| Crystal | Space group | Functional | Result |
|---|---|---|---|
| CuZnIn₂ | Amm2 | r2SCAN meta-GGA | nearest-neighbour bond length d(Cu–Zn) 2.50 Å; nearest-neighbour bond length d(Cu–In) 2.70 Å; nearest-neighbour bond length d(Zn–In) 2.74 Å |
| LaMnRhP2 | I-4m2 | r2SCAN meta-GGA | nearest-neighbour bond length d(Mn–P) 2.38 Å; nearest-neighbour bond length d(Rh–P) 2.38 Å; nearest-neighbour bond length d(La–P) 3.19 Å |
| Ag₂Au₃Zn₃ | Immm | r2SCAN meta-GGA | nearest-neighbour bond length d(Au–Zn) 2.73 Å; nearest-neighbour bond length d(Ag–Zn) 2.74 Å |
| InAsSe3S | P1 | r2SCAN+rVV10 | nearest-neighbour bond length d(As–S) 2.18 Å; nearest-neighbour bond length d(As–Se) 2.33 Å; nearest-neighbour bond length d(In–S) 2.50 Å |
| Rb₅Br₄Cl | I4/mmm | r2SCAN+rVV10 | nearest-neighbour bond length d(Rb–Cl) 3.30 Å; nearest-neighbour bond length d(Rb–Br) 3.37 Å |
| VWIr₆ | P4/mmm | r2SCAN meta-GGA | shortest Ir–Ir distance 2.70 Å; nearest-neighbour bond length d(V–Ir) 2.71 Å; nearest-neighbour bond length d(W–Ir) 2.72 Å |
| WCrB | Pnma | r2SCAN meta-GGA | nearest-neighbour bond length d(Cr–B) 2.16 Å; nearest-neighbour bond length d(W–B) 2.32 Å |
| Ca₈Pd₂Cu | Cm | r2SCAN meta-GGA | nearest-neighbour bond length d(Ca–Pd) 2.91 Å; nearest-neighbour bond length d(Ca–Cu) 3.06 Å |
| PdCu₁₄As | Amm2 | r2SCAN meta-GGA | shortest Cu–Cu distance 2.50 Å; nearest-neighbour bond length d(Pd–As) 2.55 Å |
| SrAcAlS₄ | P2₁/m | r2SCAN+rVV10 | nearest-neighbour bond length d(Al–S) 2.22 Å; nearest-neighbour bond length d(Ac–S) 2.96 Å; nearest-neighbour bond length d(Sr–S) 2.97 Å |
| CsNpTaO₆ | Imma | r2SCAN meta-GGA | nearest-neighbour bond length d(Ta–O) 1.95 Å; nearest-neighbour bond length d(Np–O) 2.04 Å; nearest-neighbour bond length d(Cs–O) 3.32 Å |
| Y₃ScC₂ | C2/m | r2SCAN+rVV10 | nearest-neighbour bond length d(Sc–C) 2.30 Å; nearest-neighbour bond length d(Y–C) 2.43 Å |
| Li₂HgP₄O₁₂ | P2₁/c | r2SCAN meta-GGA | nearest-neighbour bond length d(P–O) 1.49 Å; nearest-neighbour bond length d(Li–O) 1.97 Å; nearest-neighbour bond length d(Hg–O) 2.12 Å |
| silver orthovanadate (Ag₃VO₄) | P4̄3n | r2SCAN meta-GGA | nearest-neighbour bond length d(V–O) 1.73 Å; nearest-neighbour bond length d(Ag–O) 2.34 Å |
| HfIrAl | Cmcm | r2SCAN meta-GGA | shortest Al–Al distance 2.61 Å; nearest-neighbour bond length d(Ir–Al) 2.62 Å; nearest-neighbour bond length d(Hf–Ir) 2.77 Å |
| Na₂HgPdF₆ | P1 | r2SCAN meta-GGA | nearest-neighbour bond length d(Pd–F) 1.96 Å; nearest-neighbour bond length d(Hg–F) 2.10 Å; nearest-neighbour bond length d(Na–F) 2.19 Å |
| SrAu₂InAl | P4/nmm | r2SCAN meta-GGA | nearest-neighbour bond length d(Au–Al) 2.52 Å; nearest-neighbour bond length d(Au–In) 2.86 Å; nearest-neighbour bond length d(Sr–Au) 3.43 Å |
| CaPb₄Se₅ | I4/mmm | r2SCAN+rVV10 | nearest-neighbour bond length d(Ca–Se) 2.96 Å; nearest-neighbour bond length d(Pb–Se) 3.02 Å |
| Ac₃Al₂VO₉ | P3̄m1 | r2SCAN+U | nearest-neighbour bond length d(Al–O) 1.91 Å; nearest-neighbour bond length d(V–O) 2.01 Å; nearest-neighbour bond length d(Ac–O) 2.75 Å |
| RhPd₂Cu | P4/mmm | r2SCAN meta-GGA | nearest-neighbour bond length d(Pd–Cu) 2.62 Å; nearest-neighbour bond length d(Rh–Pd) 2.74 Å |
| CsSb₄O₆I | P6/mmm | r2SCAN+rVV10 | nearest-neighbour bond length d(Sb–O) 1.97 Å; nearest-neighbour bond length d(Cs–O) 3.37 Å; nearest-neighbour bond length d(Sb–I) 3.89 Å |
| HgFeF₆ | P1̄ | r2SCAN+U | nearest-neighbour bond length d(Fe–F) 1.78 Å; nearest-neighbour bond length d(Hg–F) 2.07 Å |
| LiPuSnCl6 | P-31c | r2SCAN+U | nearest-neighbour bond length d(Li–Cl) 2.59 Å; nearest-neighbour bond length d(Pu–Cl) 2.73 Å; nearest-neighbour bond length d(Sn–Cl) 2.86 Å |
| C₉H₁₈F₃O₃STe₂ | P1̄ | r2SCAN+rVV10 | nearest-neighbour bond length d(C–H) 1.09 Å; nearest-neighbour bond length d(C–F) 1.34 Å; nearest-neighbour bond length d(O–S) 1.45 Å; nearest-neighbour bond length d(C–Te) 2.17 Å |
| Ni2Rh4IrPt | P4/mmm | r2SCAN meta-GGA | nearest-neighbour bond length d(Ni–Rh) 2.64 Å; nearest-neighbour bond length d(Rh–Ir) 2.64 Å; nearest-neighbour bond length d(Ni–Pt) 2.66 Å |
| CsNaYCl₅ | C2/c | r2SCAN+rVV10 | nearest-neighbour bond length d(Y–Cl) 2.62 Å; nearest-neighbour bond length d(Na–Cl) 2.64 Å; nearest-neighbour bond length d(Cs–Cl) 3.41 Å |
| CsRb4NaBi2 | P-6m2 | r2SCAN+rVV10 | nearest-neighbour bond length d(Cs–Bi) 3.63 Å; nearest-neighbour bond length d(Na–Bi) 3.63 Å; shortest Rb–Rb distance 3.74 Å |
| La₂Mg₃Ni₂Al | Cm | r2SCAN meta-GGA | nearest-neighbour bond length d(La–Ni) 2.55 Å; nearest-neighbour bond length d(Ni–Al) 2.56 Å; nearest-neighbour bond length d(Mg–Ni) 2.61 Å |
| Ni₃PaO₆ | R3 | r2SCAN+U | nearest-neighbour bond length d(Ni–O) 1.96 Å; nearest-neighbour bond length d(Pa–O) 2.16 Å |
| IrPdB | Fdd2 | r2SCAN meta-GGA | nearest-neighbour bond length d(Ir–B) 2.11 Å; nearest-neighbour bond length d(Pd–B) 2.26 Å |
| Ba₂LaRh₉ | R3̄m | r2SCAN meta-GGA | shortest Rh–Rh distance 2.58 Å; nearest-neighbour bond length d(La–Rh) 3.12 Å; nearest-neighbour bond length d(Ba–Rh) 3.19 Å |
| BaMgSnSb₂ | Cmc2₁ | r2SCAN+rVV10 | nearest-neighbour bond length d(Mg–Sb) 2.85 Å; nearest-neighbour bond length d(Sn–Sb) 3.03 Å; nearest-neighbour bond length d(Ba–Sb) 3.47 Å |